Computed values

At the DFT (r2SCAN) level, InTlSe2O6F2 (Pm) shows a mean distance from In to its 7 nearest neighbours of 2.219 Å and a mean distance from Tl to its 7 nearest neighbours of 2.261 Å.